{"formula": "In₃SbPAs", "sg": "P3m1, #156", "xc": "PET-OMAD-S+D3(BJ) (machine-learned potential)", "remark": "doubtful: the cell and its end members may not have kept one structure", "energy of mixing from In3P2As and In3Sb2As in the P3m1 structure [meV/atom]": 22.44}